{"compound": "manganese diantimonide", "space_group": "#205", "system": "(111)-oriented surface, film 11.2 angstroms in thickness", "method": "vdW-DF-cx", "mean density of states in a window of roughly ±0.4 eV centred on E_F [states/eV per atom]": 0.678, "spin polarization near E_F [%]": -29.67, "largest local spin magnetic moment μ_spin [μ_B]": 3.262}
{"compound": "Ru2Al3", "space_group": "#139", "system": "platinum on the aluminum site (next to 6 Al and 8 Ru), doped with 3.7% platinum", "method": "r2SCAN+D3(BJ)+SOC", "mean density of states in a window of roughly ±0.4 eV centred on E_F [states/eV per atom]": 0.269}
{"compound": "In2BiSb", "space_group": "#99", "method": "r2SCAN", "remark": "doubtful: it relaxed to a cell whose proportions differ from the given one's by over 8%", "mean density of states in a window of roughly ±0.4 eV centred on E_F [states/eV per atom]": 0.318, "ΔE_mix vs. P4/nmm InBi and P4/nmm InSb [meV atom⁻¹]": 0.605}
{"compound": "Hf4ZnGeC2", "space_group": "#187", "system": "titanium on the hafnium site (site 2 of 2), substituted fraction x = 1/16", "method": "HSE12s", "mean density of states in a window of roughly ±0.4 eV centred on E_F [states/eV per atom]": 0.317}
{"compound": "Zr3TaSe8", "system": "P substituting for Se (site 4 of 4) in a sheet, 6.25% P", "method": "HSE03", "mean density of states in a window of roughly ±0.4 eV centred on E_F [states/eV per atom]": 0.222}
{"compound": "V2Mn3Al", "space_group": "P4/mmm", "system": "Ti substituting for Mn (next to 6 Mn and 8 V), 1 in 12", "method": "r2SCAN", "remark": "doubtful", "mean density of states in a window of roughly ±0.4 eV centred on E_F [states/eV per atom]": 0.640, "spin polarization near E_F [%]": -29.04, "total spin magnetic moment of the cell [μ_B]": 6.506, "largest local spin magnetic moment μ_spin [μ_B]": 2.251}
{"compound": "W4C3", "space_group": "#139", "method": "SG4", "mean density of states in a window of roughly ±0.4 eV centred on E_F [states/eV per atom]": 0.398}
{"compound": "Nb4InGaC2", "space_group": "#187", "method": "HSE12s", "mean density of states in a window of roughly ±0.4 eV centred on E_F [states/eV per atom]": 0.347}